Computed values

compound & case & method & remark & oxygen-17 quadrupolar coupling C_Q [MHz] \\
\hline
non-crystalline InGaZnO$_4$ formed by cooling at 3 kelvin per picosecond & O atom (bonded to 2 Ga and 1 Zn; 2.65 Å from the defect) at interstitial H (charge +1; as a hydroxyl; nearest metals Ga at 2.4 Å, In at 2.6 Å, Zn at 2.7 Å, Zn at 2.7 Å and Ga at 2.9 Å) & HSE06 on r²SCAN geometries & such values missed their lab check; a learned potential made the glass & 5.10 \\